Task: estimate the r2SCAN+SOC result for the (100) facet of ThRhSi₃ (space group I4mm, no. 107) (8.5 Å film) (remark: doubtful).
Answer: D(E) averaged from about 0.2 eV below to about 0.2 eV above E_F 0.249 states/eV per atom

Task: estimate the LDA result for the (010) facet of Mo₃Al (space group Immm, no. 71) (4.4 Å film).
Answer: D(E) averaged from about 0.2 eV below to about 0.2 eV above E_F 1.105 states/eV per atom